| Crystal | Symmetry | Theory | Remark | Result |
|---|---|---|---|---|
| monoclinic BaAs₂N | C2/m, No. 12 | HSE06 | doubtful | theoretical minimum direct band gap 0.450 eV |
| tetragonal NaZn₂GaO₄ | I4̄2m, No. 121 | r2SCANh+SOC | - | atomic volume 12.1 Å³ per atom |